When a (010)-oriented Cd1 Mg1 S1 Se1 surface (space group Pm) (10.4 Å thick film) is calculated with PBEsol, the valence band maximum below the vacuum level is 6.10 eV. We ran LDA on a (001)-oriented Cl2 I1 K1 surface (space group C2/c) (13.0 Å thick film) and found that its valence band maximum below the vacuum level is 6.40 eV. We ran mBEEF on a (100)-oriented C3 Mg2 surface (space group C2/m) (18.6 Å thick film) and found that its valence band maximum below the vacuum level is 4.21 eV. When a sheet of InGaSe2 (space group Pmm2) (2 layers) is calculated with rVV10, the valence band maximum below the vacuum level is 5.64 eV. We ran N12 on a (010)-oriented Cd2 Pb1 Se4 Zn1 surface (space group Cm) (10.6 Å thick film) and found that its valence band maximum below the vacuum level is 4.82 eV. When a (100)-oriented Co1 I2 O6 surface (space group P2_1) (10.8 Å thick film) is calculated with PBEsol, the valence band maximum below the vacuum level is 4.97 eV. We ran TASK on the (001) surface of IrBiTe (space group P213) (16.3 Å film) and found that its valence band maximum below the vacuum level is 4.60 eV. When a sheet of At2 Pb1 (space group P6_3mc) (layer number N = 1) is calculated with HISS+SOC, the valence band maximum below the vacuum level is 5.89 eV. We ran SOGGA on a (101)-oriented Al1 Sb1 surface (space group P4_2/mnm) (11.3 Å thick film) and found that its valence band maximum below the vacuum level is 4.88 eV. Experimentally, Al1 Sb1 (phase not stated) has an ionisation energy of 5.22 eV (photothreshold). We ran HSE06 on a (010)-oriented Ca2 F1 P1 surface (space group Pmmn) (8.5 Å thick film) and found that its valence band maximum below the vacuum level is 2.38 eV. We ran HSE06 on a (010)-oriented Cr2 Fe1 Se4 surface (space group C2/m) (7.2 Å thick film) and found that its valence band maximum below the vacuum level is 5.48 eV. When tellurium replacing bromine in a sheet of Br2 Nb1 S2 (site fraction 1/12) is calculated with HSE06 (remark: doubtful), the valence band maximum below the vacuum level is 6.14 eV. We ran r2SCAN on a (001)-oriented Cs1 Se2 V1 surface (space group C2/c) (10.6 Å thick film) and found that its valence band maximum below the vacuum level is 3.97 eV. We ran HISS on a (100)-oriented Al1 O3 V1 surface (space group P2_1/m) (19.6 Å thick film) (remark: not the ground state) and found that its valence band maximum below the vacuum level is 7.21 eV. When a (110) film of O3 Sr1 Tc1 (~10 Å thick, indexed on the ordered crystal's axes, outermost O replaced by S) is calculated with WC, the valence band maximum below the vacuum level is 3.99 eV. We ran r²SCAN+rVV10 on a (110)-oriented half-Heusler VRuSb surface (10.6 Å thick film) and found that its valence band maximum below the vacuum level is 4.48 eV. We ran PBEsol on the (100) surface of LiAg3Cl4 (space group I-42m) (5.8 Å film) and found that its valence band maximum below the vacuum level is 6.93 eV. We ran HSE06 on a (100)-oriented Cs2 Mn1 O4 Rb1 surface (space group Imm2) (15.7 Å thick film) and found that its valence band maximum below the vacuum level is 4.40 eV. We ran mTASK on a (110)-oriented Mg2 Nb2 O7 surface (space group C2/m) (15.5 Å thick film) and found that its valence band maximum below the vacuum level is 7.34 eV. We ran r2SCAN on a (110)-oriented Ca1 P1 Pt1 surface (space group Pmc2_1) (3.8 Å thick film) and found that its valence band maximum below the vacuum level is 2.60 eV. When the (010) surface of CdHgS2 (space group Pmc21) (7.2 Å film) is calculated with PBEsol, the valence band maximum below the vacuum level is 5.80 eV. We ran PBEsol on a (010)-oriented Bi1 Ca1 Cl1 O2 surface (space group P2_1/m) (4.1 Å thick film) and found that its valence band maximum below the vacuum level is 6.15 eV. We ran r2SCAN on the (100) surface of ErSF (space group P4/nmm) (3.7 Å film) (remark: not the ground state) and found that its valence band maximum below the vacuum level is 6.62 eV. When a (100)-oriented Ca1 F3 Rb1 surface (space group P4/mbm) (12.5 Å thick film) is calculated with r²SCAN+D3(BJ)-ATM, the valence band maximum below the vacuum level is 7.68 eV.